formula & space group & case & theory & remark & result \\
\hline
FeNiZn4CdAg & Pmmm & 1 + 1 superlattice & DFT (r2SCAN) & - & density of states within about 0.4 eV of the Fermi level 0.409 states/eV per atom; spin polarisation near the Fermi level -24.99 %; largest spin moment on one atom 2.718 μB \\
AgCuGaSc & F4̄3m & - & HSE12 & - & density of states within about 0.4 eV of the Fermi level 0.249 states/eV per atom; shear modulus (Hill average) 30.20 GPa; Young's modulus (Hill average) 82.52 GPa; elastic constant C11 119.2 GPa; elastic constant C12 94.75 GPa; elastic constant C44 54.40 GPa \\
Al₄CdMgY₆ & P4/mmm & 1 + 1 superlattice & DFT-LDA & - & density of states within about 0.4 eV of the Fermi level 0.602 states/eV per atom \\
GeTiZr & P4/nmm & - & DFT (PBEsol) & - & density of states within about 0.4 eV of the Fermi level 0.820 states/eV per atom \\
Y3PTe2 & P-3m1 & - & MS-PBEl & - & density of states within about 0.4 eV of the Fermi level 0.454 states/eV per atom \\
SSeTi₂ & P6̄m2 & 4 + 4 superlattice & GFN1-xTB (tight binding) & - & density of states within about 0.4 eV of the Fermi level 3.150 states/eV per atom \\
Ru₂Y₃Zn & P4/mmm & - & DFT (r2SCAN) & doubtful: the average over energy may be far from the value at the Fermi level itself, and can even change the other way & density of states within about 0.4 eV of the Fermi level 0.599 states/eV per atom \\
LaNiSiSn & Cmcm & - & DFT (PBEsol) & - & density of states within about 0.4 eV of the Fermi level 0.394 states/eV per atom \\
HgSnSe & Cmme & - & DFT (r2SCAN) & - & density of states within about 0.4 eV of the Fermi level 0.140 states/eV per atom \\
Fe₃Pt₃Ti₂ & Pmmm & - & DFT (PBEsol) & doubtful & density of states within about 0.4 eV of the Fermi level 0.837 states/eV per atom; spin polarisation near the Fermi level -57.94 %; largest spin moment on one atom 2.452 μB \\
AgAl₂Au & Pm & 1 + 1 superlattice & DFT-LDA & - & density of states within about 0.4 eV of the Fermi level 0.232 states/eV per atom \\
Co₂MoNbRu₂ & P6̄m2 & 1 + 1 superlattice & WC & doubtful: the average over energy may be far from the value at the Fermi level itself, and can even change the other way & density of states within about 0.4 eV of the Fermi level 0.708 states/eV per atom \\
C₃Ta₂Ti₂ & C2/m & - & DFT (PBEsol) & - & density of states within about 0.4 eV of the Fermi level 0.363 states/eV per atom \\
BaBi₂Zn₂ & I4/mmm & - & hybrid DFT (HSE06) & - & density of states within about 0.4 eV of the Fermi level 0.221 states/eV per atom \\
Cu₄LaMg₂Sm & P6̄m2 & 1 + 1 superlattice & DFT (PBEsol) & - & density of states within about 0.4 eV of the Fermi level 1.496 states/eV per atom; spin polarisation near the Fermi level 59.43 %; largest spin moment on one atom 5.508 μB \\
Al₆BiSbTe₄ & P4/mmm & 1 + 1 superlattice & BEEF-vdW & - & density of states within about 0.4 eV of the Fermi level 0.355 states/eV per atom \\
Ir₅Ta & C2/m & - & DFT (PBEsol) & - & density of states within about 0.4 eV of the Fermi level 0.830 states/eV per atom \\
Cu₃Pt & I4/mmm & - & LAK & - & density of states within about 0.4 eV of the Fermi level 0.292 states/eV per atom \\
Bi₂NbTaTi₂ & P4mm & 1 + 1 superlattice & DFT (PBEsol) & doubtful: the average over energy may be far from the value at the Fermi level itself, and can even change the other way & density of states within about 0.4 eV of the Fermi level 0.708 states/eV per atom \\
CdHgSe₂ & P4/mmm & 1 + 1 superlattice & DFT (PBEsol) & - & density of states within about 0.4 eV of the Fermi level 0.329 states/eV per atom \\
AlInNTi₂ & P2/c & 2 + 2 superlattice & mBEEF & - & density of states within about 0.4 eV of the Fermi level 0.480 states/eV per atom \\
CoNiSi₂V₂ & P3̄m1 & 2 + 2 superlattice & DFT (r2SCAN) & - & density of states within about 0.4 eV of the Fermi level 0.879 states/eV per atom \\
4Hb-S₂Ta & - & - & HSE06+D3(BJ) & - & density of states within about 0.4 eV of the Fermi level 0.401 states/eV per atom \\
BiIn₄ & P3̄m1 & - & vdW-DF3-opt2 & doubtful: differences from other cells or methods may come from unequal k-meshes, smearings or other settings & density of states within about 0.4 eV of the Fermi level 0.463 states/eV per atom \\
HfOTi & P2/m & 1 + 1 superlattice & DFT (r2SCAN) & - & density of states within about 0.4 eV of the Fermi level 0.319 states/eV per atom \\
CrRu₃Zn₂ & P4/mmm & - & DFT (r2SCAN) & - & density of states within about 0.4 eV of the Fermi level 0.910 states/eV per atom; spin polarisation near the Fermi level 19.26 %; largest spin moment on one atom 1.682 μB \\
SnSb & Pmma & 1 + 1 superlattice & OFR2 & - & density of states within about 0.4 eV of the Fermi level 0.472 states/eV per atom \\
BiGeS₂ScTe₂ & Imm2 & 3 + 3 superlattice & DFT (PBEsol) & - & density of states within about 0.4 eV of the Fermi level 0.135 states/eV per atom \\
ScBi & P63/mmc & - & DFT (PBEsol) & - & density of states within about 0.4 eV of the Fermi level 0.290 states/eV per atom \\
In₄LaRh₂Y & Amm2 & 1 + 1 superlattice & DFT (PBEsol) & - & density of states within about 0.4 eV of the Fermi level 0.517 states/eV per atom \\
rock-salt NZr & Fm3̄m & - & DFT-LDA & - & density of states within about 0.4 eV of the Fermi level 0.331 states/eV per atom \\
Hf3GeN & Cmcm & - & MS0 & - & density of states within about 0.4 eV of the Fermi level 0.394 states/eV per atom \\